First-principles data

Compound & System & Method & Remark & Result \\
\hline
ligand substitution in aqueous medium ([Zr(OH)4(H2O)2] + H2O2 ⇄ [Zr(O2)(OH)2(H2O)2] + 2 H2O) & ligand, in any protonation state: peroxide & r2SCAN-D4/SMD//B3LYP-D4 with no outer waters & not checked against measurements, and ωB97M-V/SMD's mean absolute error on binding constants is 8.1 log units & log K at 25 °C 3.6 \\
gas-phase dissociative ionization e⁻ + MoO2Cl2(NMe3) → MoO2Cl(NMe3)⁺ + Cl + 2 e⁻ & - & B2GP-PLYP-D3(BJ)//ωB97X-D3(BJ) & not checked against measurements & thermochemical threshold at 0 K 10.25 eV \\
the aqueous cleavage of the Ge-N bond of Ge(OH)3-NHGeH3 (a cluster model of germanium oxynitride) by HF & 3 further explicit waters, etchant at 1 mol/L, associative path & B3LYP-D4/C-PCM & this method missed its lab check & free energy rise between the two structures that determine the ωB97M-V barrier (25 °C) 44.6 kJ mol⁻¹ \\
F-43m InAs containing 5.6×10²⁰ cm⁻³ of Tl_In defects (3.12% of In sites) & periodic array of neutral dopants, at the undoped r2SCAN+rVV10 lattice, no spin-orbit coupling & DFT-r2SCAN & not checked against measurements & number of free charge carriers in the host bands per impurity atom 0.00 \\